We ran DFT-PBEsol on GeSi3 (R3m) (at 1 GPa) and found that its lowest zone-center optical phonon frequency (negative if imaginary) is 86.57 cm-1.
We ran DFT-PBEsol on NaSb (P4/mmm) ((001) plane strained biaxially by +1%) and found that its lowest zone-center optical phonon frequency (negative if imaginary) is 111.5 cm-1.
When hafnium dioxide (P4₂/mnm) (fixed VO₂ cell) is calculated with DFT-r2SCAN, the lowest zone-center optical phonon frequency (negative if imaginary) is -283.5 cm-1.
We ran DFT-PBEsol on In3GaP4 (I-43m) and found that its lowest zone-center optical phonon frequency (negative if imaginary) is 35.13 cm-1.